Task: estimate the r2SCAN+rVV10 result for a (10-14)-oriented surface of rhombohedral antimony triiodide (terminated by half a plane of I over SbI2, from the bulk band edges).
Answer: ionization potential 6.14 eV

Task: estimate the HSE06 result for the (001) surface of CuGa3P2Se2 (P-4m2) (ending in half a plane of Cu over Se, from the bulk band edges).
Answer: ionization potential 5.20 eV

Task: estimate the r2SCAN result for a (010)-oriented surface of Ca5Cu6O12 (P2/c, No. 13) (terminated by 3 Ca (out of 5 Ca) over 4 O, Cu6O4, 4 O, 5 Ca, 2 O and 2 O, from the bulk band edges) (remark: The ionisation energy lies outside the usual range, so it may be wrong).
Answer: ionization potential 1.42 eV

Task: estimate the r2SCAN+U result for a (010)-oriented surface of Fe10O11 (P-1, No. 2) (terminated by O over Fe and O, from the bulk band edges).
Answer: ionization potential 4.66 eV